Computed values

According to r2SCAN, cubic V$_{6}$CoAu (Pm-3, cubic) has a reflectance at 450 nm of 60 %, a reflectance at 550 nm of 67 %, a reflectance at 633 nm of 69 % and a reflectance at 650 nm of 69 %.